First-principles data

Crystal  Space group  Case  Method  Remark  Result
monoclinic W<sub>2</sub>S<sub>3</sub>Te  P2/m, No. 10  free-standing 2D crystal, 1-layer  HISS  doubtful  ionization potential 5.3 eV
tetragonal SnCuSb<sub>2</sub>  I-42d, No. 122  neutral Cu vacancy (VCu), 32-atom host supercell  HSE  -  density of states within about 0.4 eV of the Fermi energy 0.433 states/eV per atom
Mo4Te5Se2S  -  sheet  HSE  doubtful  ionization potential 5.3 eV
YAuBi2  P4/mmm  neutral Y-on-Bi antisite, 32-atom cell  r²SCAN  -  density of states within about 0.4 eV of the Fermi energy 0.408 states/eV per atom
RbKCdO2  I4mm  -  GGA-PBEsol  -  bulk modulus 30 GPa
tetragonal Zr<sub>2</sub>Si  I4/mcm, No. 140  Na substituting for Si (NaSi), 25% Na doping  LAK  -  density of states within about 0.4 eV of the Fermi energy 0.614 states/eV per atom
InMnI3  -  (110) film, about 8 Å thick (on the ordered crystal's own axes), with Br for the outermost I  HSE  -  EA 3.3 eV
monoclinic AgBO<sub>2</sub> (001)  C2/c, No. 15  3.8 Å thick  GGA-PBEsol  -  specific surface energy 0.6 J/m²
tetragonal ZnIr<sub>3</sub>V<sub>2</sub>  P4/mmm, No. 123  -  r2SCAN+SOC  -  calculated electronic band gap 0.0 eV
Rh2CoRu5Ni4  Cm  -  SevenNet-0 (machine-learned potential)  -  bulk modulus 238 GPa
Bi<sub>5</sub>SbS<sub>3</sub>Te<sub>6</sub>  -  neutral S vacancy (VS) (site 2 of 3) in a sheet, 30-atom host supercell  HSE  doubtful: the cells may differ in a second way, such as a distortion that only some of them made, so their differences needn't come from the stated change  EA 4.1 eV
NaCl-type AmP (110)  -  11.9 Å thick  PBEsol+SOC  -  calculated electronic band gap 0.0 eV
YF3  P-3c1  (0001) surface, 3.5 Å film  HISS+SOC  doubtful: it includes the strain energy of another functional's geometry  specific surface energy 0.5 J/m²
rhombohedral HfTeH<sub>2</sub> (11-20)  R3m, No. 160  5.3 Å thick  HSE  -  calculated minimum vertical band gap 1.667 eV
tetragonal Hf<sub>8</sub>Si (100)  I4/mmm, No. 139  9.3 Å thick  HSE  -  density of states within about 0.2 eV of the Fermi energy 0.658 states/eV per atom
monoclinic Zn<sub>3</sub>MgSSe<sub>3</sub>  Cm, No. 8  Cu substituting for Mg (CuMg), 1 out of 4  HSE  doubtful: a missing or small moment may come from starting with too little spin, or none  calculated maximum gap around the Fermi energy 2.490 eV; calculated gap between the highest occupied and lowest unoccupied levels 0.000 eV; net spin magnetisation per cell 0.000 μB; largest atomic spin magnetic moment 0.000 μB
tetragonal NiPtCo<sub>3</sub>Fe<sub>5</sub> (110)  P4mm, No. 99  3.8 Å thick  HSEsol  -  calculated electronic band gap 0.0 eV
monoclinic W<sub>5</sub>S<sub>7</sub>Se<sub>3</sub>  Cm, No. 8  free-standing 2D crystal, 2-layer  r2SCAN+D3(BJ)  doubtful  ionization potential 5.2 eV
LaRuIn4  Pmma  (001) surface, 22.2 Å film  GGA-PBEsol  -  specific surface energy 1.0 J/m²
orthorhombic NiCr<sub>4</sub> (010)  Fmmm, No. 69  7.7 Å thick  N12  -  E<sub>vac</sub> − E<sub>F</sub> 4.4 eV
monoclinic Sc<sub>2</sub>C<sub>3</sub>N<sub>6</sub>  C2/m, No. 12  -  optB88-vdW  -  calculated maximum gap around the Fermi energy 1.689 eV; calculated gap between the highest occupied and lowest unoccupied levels 1.689 eV
tetragonal AlGa<sub>2</sub>CuSr  I-4m2, No. 119  Au substituting for Cu (AuCu), 1 out of 5  r²SCAN  -  density of states within about 0.4 eV of the Fermi energy 0.345 states/eV per atom
Ag4TeSe5  I4/m  Bi substituting for Se (next to 5 Ag and 1 Te), 1 in 15  LDA  doubtful: it includes the strain energy of another functional's geometry  energy of substitution 0.6 eV
rhombohedral Co<sub>7</sub>Nb<sub>4</sub>Ti<sub>2</sub>  R3m, No. 160  Al substituting for Ti (AlTi) (15-fold site), 1 out of 8  r²SCAN  doubtful  cell parameter a 4.848 Å; cell length c 25.79 Å; mean dopant-site bond length (CN = 15) 2.887 Å; relative change in volume per atom -1.018 %
rhombohedral Mo<sub>3</sub>V<sub>4</sub> (0001)  R-3m, No. 166  18.6 Å thick  r²SCAN  -  mean nearest-neighbor separation 2.570 Å; slab thickness d between the centres of the outermost atoms 17.25 Å; closest atom–atom distance 2.402 Å
trigonal WTiP<sub>2</sub> (10-10)  P-3m1, No. 164  11.0 Å thick  optB86b-vdW  -  E<sub>vac</sub> − E<sub>F</sub> 4.8 eV
tetragonal NbSmNaKO<sub>5</sub>  P4/nmm, No. 129  -  HSE  -  largest atomic spin magnetic moment 4.987 μB
SrCaNiZn  R3m  (11-20) surface, 4.2 Å film  GGA-PBEsol  -  specific surface energy 0.7 J/m²
trigonal Zr<sub>6</sub>C<sub>2</sub>N  P-31m, No. 162  Ti substituting for Zr (TiZr), 1 out of 18  GAM  doubtful: the cells may differ in a second way, such as a distortion that only some of them made, so their differences needn't come from the stated change  density of states within about 0.4 eV of the Fermi energy 0.750 states/eV per atom
tetragonal In<sub>4</sub>Mg<sub>9</sub>  I4/m, No. 87  neutral Mg-on-In antisite defect (MgIn), 39-atom host supercell  r²SCAN  -  average outward movement of the atoms coordinating the defect site -0.005 Å; maximum host-atom displacement Δr<sub>max</sub> 0.082 Å
trigonal Ni<sub>2</sub>CoV<sub>2</sub>Si<sub>4</sub>  P3m1, No. 156  -  PBEsol+DMFT  -  maximum long-time d-shell magnetic moment in the paramagnetic phase 0.942 μB; largest unscreened (instantaneous) d-shell local moment 2.140 μB; quasiparticle mass renormalization 1.683
Mo<sub>2</sub>SSe<sub>3</sub>  -  Te substituting for Se (TeSe) (site 2 of 3) in a sheet, 1 out of 18  r²SCAN  -  cell parameter a 3.293 Å; cell length b 5.701 Å; vertical distance between the top and bottom atoms 3.590 Å; mean dopant-site bond length (CN = 3) 2.708 Å; change in the in-plane area per atom 0.552 %